Computed values

r2SCAN run on Mo2W2Se3STe4, nanosheet, in-plane εxx = εyy = +0.5% finished: hole eff. mass (directional harmonic avg.) = 8.330 mₑ, E(ε) − E(0) = 0.584 meV/atom, mean in-plane 2D stress (positive = tensile) = 0.635 N/m
PBEsol run on InGa3O6 (R3), +2.4% biaxial strain in the (0001) plane finished: hole eff. mass (directional harmonic avg.) = 1.964 mₑ, E(ε) − E(0) = 14.59 meV/atom, mean in-plane stress σ∥ (positive = tensile) = 9.371 GPa
GFN1-xTB (tight binding) run on W2SSe3, nanosheet, uniaxially strained in-plane by +3%, normal to a shortest lattice vector finished: hole eff. mass (directional harmonic avg.) = 0.774 mₑ, E(ε) − E(0) = 8.667 meV/atom, 2D uniaxial stress σ (positive in tension) = 2.901 N/m
revTPSS run on ZnCdTe2 (R3m) finished: hole eff. mass (directional harmonic avg.) = 0.185 mₑ
r2SCAN run on vacancy-ordered double perovskite cesium hexachlorotellurate (Fm-3m) finished: hole eff. mass (directional harmonic avg.) = 2.301 mₑ
PBEsol run on Al2GaSc3N6 (Amm2) finished: hole eff. mass (directional harmonic avg.) = 0.408 mₑ
PBEsol run on ZnMg3O4 (P3m1), +3% biaxial strain in (11-20), no Poisson relaxation finished: hole eff. mass (directional harmonic avg.) = 0.994 mₑ, E(ε) − E(0) = 16.52 meV/atom, mean in-plane stress σ∥ (positive = tensile) = 7.283 GPa
WC run on Al2GaB3N6 (P3m1) finished: hole eff. mass (directional harmonic avg.) = 0.716 mₑ
PBE run on Ga2Al2SiO8 (C2/m) (remark: doubtful) finished: hole eff. mass (directional harmonic avg.) = 3.640 mₑ
GLLB-SC run on rutile-type calcium dibromide (P42/mnm), under 1 GPa finished: hole eff. mass (directional harmonic avg.) = 1.798 mₑ
LDA run on MnNaAs (P4/nmm), +1.2% (110) biaxial strain (remark: doubtful: the gap is so narrow that the bands may be inverted) finished: hole eff. mass (directional harmonic avg.) = 0.361 mₑ
WC run on GeSi3C4 (P3m1), -1.5% [0001] uniaxial strain finished: hole eff. mass (directional harmonic avg.) = 0.546 mₑ
SCAN run on TaNS (C2/m) finished: hole eff. mass (directional harmonic avg.) = 1.090 mₑ
PBEsol+D3 run on In4SeS3 (P1), +1.5% (001) biaxial strain finished: hole eff. mass (directional harmonic avg.) = 0.367 mₑ
PBEsol run on Ruddlesden–Popper Nb2SrLi2O7 (I4/mmm), +3% biaxial strain in (001), no Poisson relaxation (remark: doubtful: the differences between the cells may be largely numerical noise or rounding) finished: hole eff. mass (directional harmonic avg.) = 1.775 mₑ
PBE+D3 run on Cd3MgSe2Te2 (P3m1) finished: hole eff. mass (directional harmonic avg.) = 0.221 mₑ
PBE run on Ga4AsP3 (P-43m), -1.2% [110] uniaxial strain finished: hole eff. mass (directional harmonic avg.) = 0.168 mₑ, E(ε) − E(0) = 1.323 meV/atom, uniaxial tensile stress (negative in compression) = -1.535 GPa
RPBE run on Zr2HfO6 (Immm), under 16 GPa (remark: doubtful) finished: hole eff. mass (directional harmonic avg.) = 0.704 mₑ
LDA run on ScGaO3 (Cm) (remark: doubtful) finished: hole eff. mass (directional harmonic avg.) = 2.126 mₑ
vdW-DF-cx run on Cs2FI (R-3m) finished: hole eff. mass (directional harmonic avg.) = 1.248 mₑ, Voigt–Reuss–Hill shear modulus = 7.21 GPa, E_VRH = 18.87 GPa, stiffness matrix element C11 = 21.78 GPa, stiffness matrix element C12 = 11.87 GPa
WC run on Ga3AlP4 (P-43m), +1.2% (001) biaxial strain finished: hole eff. mass (directional harmonic avg.) = 0.234 mₑ
LDA run on KNaH4N2 (Pm) (remark: doubtful) finished: hole eff. mass (directional harmonic avg.) = 1.092 mₑ
RPBE run on SiGeO4 (P21), +1.5% (001) biaxial strain (remark: doubtful) finished: hole eff. mass (directional harmonic avg.) = 3.175 mₑ
PBEsol run on PbHfSrBaO6 (F-43m) (remark: doubtful) finished: hole eff. mass (directional harmonic avg.) = 1.213 mₑ
PBE run on Na4SSe (Amm2) finished: hole eff. mass (directional harmonic avg.) = 0.476 mₑ
GLLB-SC run on silver(I) iodide (AgI) (Fm-3m) (remark: doubtful) finished: hole eff. mass (directional harmonic avg.) = 0.453 mₑ
AM05 run on LiYPCl (R3m), +0.75% biaxial strain in the (0001) plane finished: hole eff. mass (directional harmonic avg.) = 1.682 mₑ
GFN1-xTB (tight binding) run on SnSi5Ge6 (Cm), +1.2% [100] uniaxial strain (remark: doubtful: the gap is so narrow that the bands may be inverted) finished: hole eff. mass (directional harmonic avg.) = 0.166 mₑ
r2SCAN run on GaInCdSe4 (I-4), -4.5% (110) biaxial strain finished: hole eff. mass (directional harmonic avg.) = 0.294 mₑ, E(ε) − E(0) = 28.48 meV/atom, mean in-plane stress σ∥ (positive = tensile) = -3.747 GPa
LDA run on Al3Ga4ScN8 (Pm) finished: hole eff. mass (directional harmonic avg.) = 0.773 mₑ
GLLB-SC run on LS2 (Li2Si2O5) (Ccc2), +3% (001) biaxial strain (remark: doubtful) finished: hole eff. mass (directional harmonic avg.) = 5.881 mₑ
PBEsol+D3(BJ) run on Sb2SSeI2, sheet, -1.5% biaxial strain in its plane (remark: doubtful) finished: hole eff. mass (directional harmonic avg.) = 2.351 mₑ